When Sb substituting for B in Al7BN8 [No. 8] (atomically ordered alloy) is calculated with HSE06 (remark: this charge state isn't settled), the shortest Sb–N bond length, q = +2 is 1.97 Å, the magnitude of the Sb displacement from its lattice site for defect charge +2 is 0.09 Å, the shortest Sb–N bond length, q = 0 is 2.07 Å, the magnitude of the Sb displacement from its lattice site for defect charge 0 is 0.13 Å, the shortest Sb–N bond length, q = -2 is 2.12 Å and the magnitude of the Sb displacement from its lattice site for defect charge -2 is 0.24 Å. When Sb on Al's site in InAl7N8 [Cm] (an ordered alloy, on the 2a site with 4 N neighbours at a mean 1.91 Å) is calculated with DD-RSH-CAM, the shortest Sb–N bond length, q = +2 is 1.97 Å, the magnitude of the Sb displacement from its lattice site for defect charge +2 is 0.01 Å, the shortest Sb–N bond length, q = +1 is 2.03 Å, the magnitude of the Sb displacement from its lattice site for defect charge +1 is 0.13 Å, the shortest Sb–N bond length, q = 0 is 2.06 Å and the magnitude of the Sb displacement from its lattice site for defect charge 0 is 0.13 Å.